DFT results

| Crystal | Symmetry | System | Method | Remark | Result |
|---|---|---|---|---|---|
| PtCu<sub>2</sub>(11-20) | P-3m1 | 4.0 Å film | DFT (PBEsol) | - | work function Φ 4.99 eV |
| wurtzite GaAs | - | substitutional Pb impurity at the Ga site (PbGa), 1 in 24 | DFT-LDA | - | cell length a 3.977 Å; unit-cell parameter c 6.544 Å; mean dopant–neighbour distance over the 4 closest atoms 2.690 Å; volume change per atom 2.114 % |
| ordered Hf<sub>0.5</sub>Ti<sub>0.5</sub>N | Pmmn | - | DFT (PBE) | - | ΔE<sub>f</sub> -1.91 eV/atom |
| Ge<sub>3</sub>N<sub>4</sub> | I-43d | - | PET-OMat-S (machine-learned potential) | - | volume 11.6 Å³ per atom |
| ordered W<sub>0.5</sub>Mo<sub>0.5</sub>O<sub>3</sub> | Pmc2<sub>1</sub> | 2D sheet, 2 layers | DFT (PBE) | - | electron effective mass m* 0.51 mₑ |
| NaMgVO<sub>4</sub> | Cmcm | - | rSCAN | - | electron effective mass m* 5.36 mₑ |
| B2 PdAl | Pm-3m | (110) surface, 10.8 Å film | optB88-vdW | doubtful: it includes the strain energy of another functional's geometry | surface energy per unit area 1.31 J/m² |
| TiWRh<sub>2</sub>(110) | P4/mmm | 7.9 Å film | DFT (PBEsol) | - | work function Φ 4.34 eV |
| ordered LiGa<sub>0.5</sub>Al<sub>0.5</sub>O<sub>2</sub>(010) | C2/m | 5.7 Å film | PBE+D3(BJ) | - | calculated energy gap 3.09 eV |
| Ru2Cu3Al5 | C2/m | (110) surface, 15.9 Å film | BLYP | doubtful: it includes the strain energy of another functional's geometry | surface energy per unit area 1.21 J/m² |
| GaAl<sub>6</sub>As<sub>7</sub> | Cm | neutral As-on-Al antisite defect (AsAl) (site 3 of 6), 42-atom cell, from the pure elements | PET-OMat-S (machine-learned potential) | - | E<sub>f</sub> 2.13 eV |
| ordered BeCd<sub>0.5</sub>Zn<sub>0.5</sub>Te<sub>1.5</sub>Se<sub>0.5</sub>(010) | Cm | 10.3 Å film | DFT-LDA | - | calculated E<sub>g</sub>^dir 1.987 eV |
| MoReS<sub>4</sub> | Pmmn | 2D sheet, 1 layer | r2SCAN meta-GGA | - | work function Φ 4.63 eV |
| PdCd<sub>3</sub> | Pm-3m | substitutional Co impurity at the Pd site (CoPd), 1 in 8 | r2SCAN meta-GGA | doubtful | energy of substitution 1.92 eV |
| ordered Pb<sub>3</sub>Zr<sub>1.5</sub>Ti<sub>1.5</sub>O<sub>8</sub>Cl | Cm | middle pair | PBEsol+U | - | total spin moment m<sub>s</sub> of the cell 2 Bohr magnetons; maximum local spin moment 0.569 Bohr magnetons |
| sphalerite-type CdTe | - | neutral Te vacancy (VTe), 32-atom cell, Cd-rich | WC | - | E<sub>f</sub> 2.18 eV |